First-principles data

r2SCAN+U predicts that titanium oxydifluoride (Amm2) (element: K) has an abs(ΔV)/number of K atoms inserted of 5.3 Å3, a V$_{avg}$ for K intercalation of 2.78 V and a gravimetric capacity when filled with K of 78 mAh/g.
r2SCAN+rVV10 predicts that Hf$_{2}$PbSrO$_{6}$ (Imm2) has a crystal density of 9.07 g/cm^3 and an energy of cohesion of 6.82 eV atom⁻¹.
r2SCAN+rVV10 predicts that lithium iron hydroxyphosphate (P$\bar{1}$) has an enthalpy of formation of -2.10 eV atom⁻¹.
r2SCAN+U+rVV10 predicts that MnReBr6 (Imm2) has a largest atom-resolved magnetic moment of 4.45 μB, a magnetisation μ$_{0M}$ of 0.00 T and an energy gain of the FM state over the most stable alternative spin configuration of -32 meV per magnetic atom.
r2SCAN+rVV10 predicts that TlKCl$_{4}$ (I4$_{1}$/a) has an enthalpy of formation of -1.42 eV atom⁻¹.
DFT (PBE) gives GaCs$_{6}$Sb$_{3}$ (P2$_{1}$/m) an enthalpy of formation of -0.43 eV atom⁻¹.
r2SCAN+rVV10 predicts that Cr$_{3}$CNCl$_{2}$ (R3m) (remark: the magnetic order is undecided) has a net magnetization of 0.43 μ_B/atom.
r2SCAN meta-GGA gives Pb6Cu2Sn2Se9 (C2/m) an enthalpy of formation of -0.51 eV atom⁻¹.
DFT (PBE) predicts that Al$_{2}$Ni$_{4}$Sc$_{3}$Si$_{2}$ (Immm) has a calculated band gap of 0.00 eV.
HSE06 hybrid DFT predicts that Hg2TeO3 (Pma2) has a calculated band gap of 3.11 eV.
r2SCAN+U gives CrOsO4 (P21212) a net magnetization of 0.00 μ_B/atom.
r2SCAN meta-GGA predicts that WTl$_{4}$O$_{5}$ (Cc) has a crystal density of 7.38 g/cm^3 and an energy of cohesion of 4.45 eV atom⁻¹.